Simulation summary

Task: estimate the r2SCAN shifted to the HSE06 gap result for triclinic Cs2Sb3O(PO4)3 (P-1, No. 2).
Answer: refractive index in the long-wavelength limit 1.75, optical permittivity ε_opt 3.05, refractive index at 589 nm 1.78, zero-frequency electronic birefringence Δn(0) 0.030, birefringence value (Δn) at λ = 589 nm 0.033 and Abbe number (νd) 36

Task: estimate the r2SCAN shifted to the HSE06 gap result for Cs2AgYF6 (Fm-3m).
Answer: refractive index in the long-wavelength limit 1.54, optical permittivity ε_opt 2.36, refractive index at 589 nm 1.55, Abbe number (νd) 78, direct absorption onset at α = 1 μm⁻¹ 6.28 eV and calculated absorption threshold measured from the band-gap energy 0.97 eV